First-principles data

[r2SCAN+rVV10] Cu2SO4 (011) surface (Fddd), Cu-terminated, with O beneath, from the bulk band edges: E_vac − E_CBM = 3.6 eV
[r²SCAN] LaP5 (010) surface (P21/m), P-terminated, with a half-occupied layer of P, a half-occupied layer of P, P and La2P2 beneath, from the bulk band edges: E_vac − E_CBM = 4.3 eV